PBEsol on HSE06 geometries predicts that an O vacancy with added 2 F (charge 0; 2.4 Å into the amorphous Al2O3 from the interface; nearest its centre are F at 1.8 Å, O at 1.8 Å and Al at 1.8 Å) in a stack of amorphous Al2O3 on an amorphous InGaZnO4 substrate (remark: atoms' shifts narrowly missed their lab check; one small model of the interface) has a defect-induced initial-state Al 2p core-level shift for one atom 5.9 Å from the defect center of -0.04 eV.
PBEsol on HSE06 geometries gives P on In's site (charge 0; 0.4 Å into the InP from the interface; nearest its centre are P at 0.0 Å, O at 1.5 Å and O at 1.7 Å) in a stack of Al2O3 film on the In-terminated InP(001) substrate (remark: atoms' shifts narrowly missed their lab check; one small model of the interface; this charge may be bound only by the small cell) a defect-induced initial-state Al 2p core-level shift for one atom 3.2 Å from the defect center of 0.59 eV, a defect-induced initial-state O 1s core-level shift for one atom 3.3 Å from the defect center of 0.16 eV, a defect-induced initial-state O 1s binding-energy shift for one atom 3.5 Å from the defect center (lower-valued of 2 site types at that distance) of -0.02 eV, a change in O 1s binding energy on introducing the defect (initial-state model, single atom, higher in value of 2 kinds of site 3.5 Å from the defect centre) of 0.25 eV, a defect-induced initial-state In 3d core-level shift for one atom 3.6 Å from the defect center of 0.56 eV and a defect-induced initial-state In 3d core-level shift for one atom 3.7 Å from the defect center of 0.09 eV.